DFT results

| Compound | Space group | Case | Method | Result | observed |
|---|---|---|---|---|---|
| KIrPtAs2 | I-4m2 | no spin | r²SCAN | average volume per atom 21.7 Å³/atom | - |
| NSF | P1, No. 1 | - | r²SCAN+D4 | ρ_calc 2.03 g cm⁻³ | NSF (tetragonal, P-421c): density 2.326 g/cm³ (293 K) |
| RbPdCrF₆ | F-43m, No. 216 | - | HSE06 | heat of formation -2.47 eV atom⁻¹ | - |
| Tl₃TaS₄ | I-43m, No. 217 | - | r²SCAN+rVV10 | net spin moment 0.00 μB/atom | - |
| CsKMg₂Bi₂ | P4/nmm, No. 129 | - | HSEsol | computed direct gap E_g^dir 1.06 eV; ρ_calc 5.05 g cm⁻³; energy relative to competing phases 1 meV per atom | - |
| La₂MnTcO₆ | R-3, No. 148 | - | r²SCAN+U | average volume per atom 12.9 Å³/atom | - |
| monoclinic RbYW₂O₈ | - | - | HSE06 | average volume per atom 13.4 Å³/atom | - |
| KCdAs | P6₃/mmc, No. 194 | compare: structure | PBEsol | V_0 (PBEsol) 29.27 Å³/atom; PBEsol formation energy -0.388 eV atom⁻¹ | - |